r2SCAN+U+rVV10 run on CaCo2Cl6 (C2/m) finished: formation energy = -1.5 eV per atom